Calculated properties

Compound, Symmetry, Case, Method, Remark, Result
Co, Fm-3m, "B step (close-packed, with a triangular microfacet) on the (111) surface, unreconstructed, one layer high, from the vicinal (775) surface with terraces 13.4 Å wide, mean over the Co atoms with 9 neighbours within 2.94 Å", GGA-PBEsol, -, outward displacement from the bulk site (normal to the vicinal surface) -0.04 Å; mean change in its bond lengths from the bulk -0.9 %; centre of its occupied d states (relative to the Fermi level) -2.07 eV; atomic magnetic moment 1.71 μB
"indium gallium oxide (amorphous, 2 In per 1 Ga)", -, "In atom (bonded to 5 O; 3.65 Å from the defect) at interstitial H (charge -1; as a hydroxyl; nearest metals In at 2.8 Å, In at 2.9 Å, Ga at 2.9 Å, In at 3.0 Å and In at 3.1 Å)", LAK on r2SCAN geometries, "such values missed their lab check, which had only other elements; a learned potential made the glass; metals trap two of the electrons, and in HSE06 such forms are almost never as stable as charge +1; includes a lasting rearrangement of the glass", quadrupole coupling C_Q of ¹¹⁵In 254 MHz
"F-adsorbed Ag(100) (θ = 24.1 F/nm², initially adsorbate-free surface)", -, "removal of one surface atom as Ag(g), periodic surface cell, 1.33 nm² in area", r2SCAN+rVV10, "not checked against measurements; a rebuilt layer, which a real surface needn't reach; an upper bound", "removal energy (at the easiest site found, with any ligands taken from the surface) 3.75 eV"
MoC, No. 187, "bismuth impurity atoms dissolved, chemical-potential range limited by precipitation of the pure elements or by vacancies forming spontaneously, without other compounds as competing phases", RPBE on r2SCAN geometries, the same calculation in r2SCAN missed its lab check, "equilibrium activation energy of diffusion by C vacancies, from its most stable site (Mo-rich) 6.48 eV; equilibrium activation energy of diffusion by C vacancies, from its most stable site (C-rich) 7.58 eV"
amorphous In-Ga oxide (In:Ga = 3:1), -, "O atom (bonded to 3 In at 2.04 to 2.19 Å), defect-free, quenched sample 7", HSE06 on r2SCAN geometries, such values missed their lab check; a learned potential made the glass, quadrupole coupling C_Q of ¹⁷O 5.11 MHz
Sb-doped 2H-WSe₂ (P63/mmc) with 2.08% of Se sites substituted (6.7×10²⁰ cm⁻³), -, "periodically doped bulk layered solid, neutral dopants, cell held at the pristine r2SCAN+rVV10 size and shape, no spin-orbit interaction", HSE06 on r2SCAN+rVV10 geometries, this method missed its lab check, theoretical change in the band gap on doping (between the host-like band edges) -0.082 eV
zinc blende Si₀.₅Ge₀.₅, -, "Ag_Si center, ordered-alloy cell, N↑ − N↓ equivalent to 1 μB with defect charge 0 and 2 μB with defect charge -1", r2SCAN + one-dimensional multiphonon theory with HSE06 coupling, "the spin is unsure; the carrier changes its orbital on the way; such values missed their lab check badly, and real capture can be far faster", direct multiphonon capture cross-section at 300 K (electron capture at charge 0) 3.4e-23 cm²
S_O substitutional defect near the interface of amorphous HfO₂ on 1L WS₂, -, "3.0 Å from interface 1 in a-HfO₂, coordinated by 3 Hf", HISS, one site in one model; a metastable level in HSE06; includes a wider rearrangement of the stack; not converged with the cell's size; the same calculation in HSE06 missed its lab check, transition level above valence band of monolayer WS2 (+4/+3) 1.95 eV; transition level above valence band of monolayer WS2 (+3/+2) 0.17 eV
PtAl₂, No. 225, "magnesium impurity atoms dissolved, chemical-potential range limited by precipitation of the pure elements or by vacancies forming spontaneously, without other compounds as competing phases", PBEsol on r2SCAN geometries, the same calculation in r2SCAN missed its lab check, "equilibrium activation energy of diffusion by Al vacancies, from its most stable site (Pt-rich) 2.05 eV; equilibrium activation energy of diffusion by Al vacancies, from its most stable site (Al-rich) 3.35 eV"
"gallium zinc oxide (amorphous, 1 Ga per 1 Zn)", -, "Ga atom (bonded to 4 O at 1.83 to 1.87 Å) (the lower in coupling of 2 such), quenched sample no. 7, free of defects", HSE06 on r2SCAN geometries, such values missed their lab check; a learned potential made the glass, quadrupole coupling C_Q of ⁷¹Ga 15.4 MHz
homogeneous gas-phase silylation step GeCl₄ + Si₂Cl₆ → GeCl₃SiCl₃ + SiCl₄, -, -, r2SCAN-D4//ωB97X-D3(BJ), not checked against measurements, reaction enthalpy at 298 K -44.1 kJ/mol
TaI adsorbed on an aluminum-terminated Al₃Ta(110) slab precovered with 9.3 carbon atoms per nm², -, slab area 1.4 × 10⁻¹⁴ cm² per cell, optB88-vdW//rev-vdW-DF2, the same calculation in rev-vdW-DF2 missed its lab check on clean surfaces; the surface itself rearranges; the layer rearranges into a lower form than its reference; the layer has a lower arrangement that the search missed; the search may have missed a lower arrangement of the layer; may include a further rebuilding of the surface, "formation energy (against Ta(s), HI(g) and H2(g)) -2.40 eV; change in adsorption energy from the clean surface (positive if weaker) -2.06 eV"
HfO₂ film on the GaAs(110) substrate, -, "As dangling bond (backed by three Ga) (charge -1; 0.7 Å into the GaAs from the interface; nearest its centre are As at 0.0 Å, Ga at 2.4 Å and Ga at 2.4 Å) in a stack", PBEsol on HSE06 geometries, atoms' shifts narrowly missed their lab check; one small model of the interface, initial-state As 3d binding-energy shift caused by the defect (one atom 3.8 Å from the defect's centre) -0.31 eV; initial-state As 3d binding-energy shift caused by the defect (one atom 3.9 Å from the defect's centre) -0.25 eV; initial-state Hf 4f binding-energy shift caused by the defect (one atom 3.9 Å from the defect's centre) -0.19 eV; initial-state Hf 4f binding-energy shift caused by the defect (one atom 4.0 Å from the defect's centre) -0.11 eV; initial-state As 3d binding-energy shift caused by the defect (one atom 4.0 Å from the defect's centre) -0.22 eV; initial-state O 1s binding-energy shift caused by the defect (one atom 4.1 Å from the defect's centre) -0.16 eV
one Al atom adsorbed on the Ir(111) slab with an applied equibiaxial tensile strain of 3%, -, -, GGA-PBEsol, not checked against measurements, hopping diffusion barrier in the easiest direction 0.334 eV
"indium zinc oxide (amorphous, 1 In per 5 Zn)", -, "Zn atom (bonded to 4 O; to 3 O without the defect; 2.53 Å from the defect) at interstitial H (charge -1; as a hydroxyl; nearest metals Zn at 2.3 Å, Zn at 2.5 Å, Zn at 2.5 Å, Zn at 2.5 Å and In at 2.8 Å)", r²SCAN, "such values missed their lab check; a learned potential made the glass; it may ionize in a larger cell; metals trap two of the electrons, and in HSE06 such forms are almost never as stable as charge +1; includes a lasting rearrangement of the glass; the sign means little, as η is near 1", quadrupole coupling C_Q of ⁶⁷Zn -24.3 MHz; field-gradient asymmetry η 0.98
reconstructed adsorbate-free β-Si₃N₄(0001), -, "one impact of a neutral 25 eV Ne atom, normal incidence, impact parameters 1.78 Å to N (0.8 Å deep) and 0.46 Å to Si (1.9 Å deep), slab at 0 K, depth measured from the topmost host atom, positive inward", r2SCAN molecular dynamics, "one trajectory, not a mean", gain in potential energy (at 30.4 fs) 10.20 eV; gain in potential energy (at 39.2 fs) 13.25 eV; gain in potential energy (at 48 fs) 13.52 eV; gain in potential energy (at 57.5 fs) 11.58 eV; gain in potential energy (at 66.6 fs) 10.90 eV; gain in potential energy (at 75.5 fs) 10.27 eV
Al₃Nb, No. 139, "one excess Nb atom, on the Al sublattice, displacing the host Al, D0_22 type", PBEsol + defect scattering theory, "not checked against measurements; only the initial slope, as a whole at.% may add far less; less reliable, as a host atom has left its site; may not be converged with the cell's size", residual resistivity in the dilute limit (averaged over directions) 385 μΩ cm per at.%
the transition state of the gas-phase ligand exchange PtH2(CH3)Cp + AlH3 → PtH3Cp + AlH2(CH3), -, "singlet path, step 1 of 2", ωB97X-D3(BJ), -, Al-C distance (bond that the reaction forms) 2.42 Å; Al-C Mayer bond order (bond that the reaction forms) 0.29
amorphous oxide with a metal composition of In:Ga:Zn = 5:1:6, -, "Zn atom (bonded to 4 O at 1.92 to 2.01 Å), quenched sample no. 6, free of defects", r²SCAN, such values missed their lab check; a learned potential made the glass, quadrupole coupling C_Q of ⁶⁷Zn 29.6 MHz; field-gradient asymmetry η 0.58
AlN(0001) slab with three F adatoms per four first-layer Al atoms, -, "surface Al atom (bonded to 3 N, and to Cl of the adsorbate; 1.7 Å below the adsorbate-free surface's top heavy atom; one of 2 alike) beside intact adsorbed TiCl4, areal coverage of 1.00 per square nanometer", r2SCAN ΔSCF on r2SCAN+rVV10 geometries, "its lab check passed, but had no case like this; the slab has an unscreened polarization field; the slab's own field lowers the top's lines by roughly 0.55 eV against the substrate's; a bond of the surface opens", core-level Al 2p3/2 binding-energy shift (relative to the substrate's own line) 0.27 eV; initial-state part of the Al 2p3/2 shift (relative to the substrate's own line) 0.22 eV
CoTi, Pm-3m, "C trapped at a vacancy of Ti, C next to 2 Co and 4 Ti, one Co atom moved from its own site to a site of Ti, including the vacancy's formation, C taken from diamond, removed Ti referred to the pure element", r²SCAN, "not checked against measurements; run without spin, though r2SCAN and PBEsol would make the crystal ferromagnetic; the whole cell distorts, so it may depend much on the cell's size; the whole cell distorts around the lone vacancy, so it may depend much on the cell's size; a site further from the vacancy may bind it more", solution energy (without zero-point energy) 0.00 eV
gaseous SnCl2(AsH3), -, name: (arsine)dichlorotin, G0W0@ωB97X-D3(BJ)//ωB97X-D3(BJ), -, "binding energy of occupied level 1 (counted from the highest, with levels of like energy grouped) 9.3 eV"
"indium zinc oxide (amorphous, 5 In per 1 Zn)", -, "O atom (bonded to 4 In at 2.08 to 2.25 Å), quenched sample no. 4, free of defects", HSE06 on r2SCAN geometries, such values missed their lab check; a learned potential made the glass, quadrupole coupling C_Q of ¹⁷O 2.39 MHz
ScAl, No. 221, "vacancy-mediated migration of Hf, replacing scandium, with a scandium-site vacancy as its partner", optB86b-vdW on r2SCAN geometries, "not checked against measurements; the whole cell distorts, so it may depend on the cell's size; activation energies built on it missed their lab check", migration barrier (in all three dimensions) 1.68 eV; top of the highest hop in which the guest moves (above the lowest guest-vacancy pair) 1.68 eV